Calculated properties

1. TiN (space group P6$_3$/mmc, hexagonal): RPBE electronic density of states near the Fermi level (within about 0.2 eV) 0.354 states/eV per atom
2. Pb2CuO2Cl2 (space group I4/mmm), on the lattice of Ca2CuO2Cl2: rev-vdW-DF2 electronic density of states near the Fermi level (within about 0.2 eV) 0.132 states/eV per atom